formula, symmetry, system, theory, remark, result
RhV, #65, -, AM05, -, density of states N(E) averaged over approximately E_F ± 0.2 eV 0.829 states/eV per atom; average electron speed at the Fermi level 2.739 10⁵ m/s
ordered SrCaMgAs0.5P1.5, #8, under +1.5% shear between [001] and [010], BEEF-vdW, -, E(ε) − E(0) 0.641 meV per atom; shear stress component 0.533 GPa
ScInN2, I41/amd, +1.5% biaxial strain in the (001) plane, HSE, -, calculated E_gap 2.60 eV
cubic HfO3Sn, -, -, MACE-MPA-0 (machine-learned potential), -, volume per atom 14.2 Å^3/atom
KYTe2, R3m, -, r²SCAN, -, volume per atom 36.1 Å^3/atom
SrCa3Ag6Ge2, R3m, -, PET-MAD-S 1.6 (machine-learned potential), -, minimum optical phonon frequency ω_min at the Γ point (imaginary modes negative) 47.95 1/cm
Mg6O8Ti, #225, -, PET-OMat-S (machine-learned potential), -, G_VRH 94.51 GPa; Young's modulus E in the Hill approximation 230.3 GPa; elastic stiffness constant C11 230.8 GPa; elastic stiffness constant C12 88.80 GPa; elastic stiffness constant C44 114.4 GPa; Hill-averaged Poisson ratio 0.218
Pb7Sn3, #12, "+2% (001) biaxial strain, out-of-plane dimension fixed", HSE, doubtful, E(ε) − E(0) 7.996 meV per atom
Ag2HgPbS2Te2, #42, -, HSE, -, volume per atom 29.9 Å^3/atom
AlPd7, #225, -, HSE, -, calculated E_gap 0.00 eV
La2Sn2Te, #166, -, GGA-PBEsol, -, density 6.915 g/cc; mean nearest-neighbour distance 3.099 Å; a 4.762 Å; lattice constant c 23.59 Å; mean Sn-site bond distance (CN = 3) 2.804 Å
S3Se2TeTi3, #146, fixed Hf3S3Se2Te cell, PBEsol+DMFT, -, largest long-lived d-shell local moment in the paramagnetic state 0.035 μB; largest unscreened (instantaneous) d-shell local moment 1.442 μB
ruthenium monosilicide (RuSi), #62, -, r²SCAN, -, bulk modulus B 238 GPa
ordered Mg0.2Cd0.4Zn0.4Te, #160, -, r²SCAN, -, volume per atom 32.2 Å^3/atom
GeTiZr, #139, -, HSE12s, -, calculated E_gap 0.00 eV
ordered InAl0.5Ga0.5Se3, #1, -, r²SCAN, -, average electronic part of the relative permittivity 6.531; mean long-wavelength refractive index 2.556
NbSSe3W, #156, -, GFN1-xTB (tight binding), -, bulk modulus B 52 GPa
ordered Sr0.5Ca0.5ZrO3, #44, -, r²SCAN, -, minimum optical phonon frequency ω_min at the Γ point (imaginary modes negative) 23.12 1/cm
ordered Ga0.25Al0.75As0.25Sb0.75, #160, "+3% strain along the [1-100] axis, no transverse cell relaxation", r²SCAN, -, minimum optical phonon frequency ω_min at the Γ point (imaginary modes negative) 43.88 1/cm
Mg3ZnO4, C2/m, "+1.5% biaxial strain in the (100) plane, other dimensions held", HSE, -, calculated E_gap 4.89 eV
GaScTa, #129, -, SevenNet-l3i5 (machine-learned potential), -, volume per atom 19.6 Å^3/atom
Al2As5Ga4Sb, #5, -, GGA-PBEsol, -, density of states N(E) averaged over approximately E_F ± 0.4 eV 0.353 states/eV per atom; frequency of the highest optical mode at Γ in the computed cell 287.0 1/cm
PdSi2V2, #71, -, r²SCAN, -, volume per atom 13.6 Å^3/atom
BaPdSiZn2, #107, under +1.5% shear between [110] and [001], HSE, -, density of states N(E) averaged over approximately E_F ± 0.2 eV 0.384 states/eV per atom; E(ε) − E(0) 0.448 meV per atom; shear stress component 0.479 GPa